Simulation summary

With r²SCAN, we obtain for the Frank partial of interstitial type in AlSb (F-43m) (Burgers vector 1/3⟨111⟩, line along ⟨110⟩, fault plane (111), lowest core structure found, dipole array with cores 23 Å apart) (remark: not checked against measurements) a shortest Al-Sb bond (at the Sb core) of 2.61 Å, a longest Al-Sb bond (at the Sb core) of 2.84 Å, a shortest Sb-Sb bond (at the Sb core) of 2.82 Å and a longest Sb-Sb bond (at the Sb core) of 2.90 Å.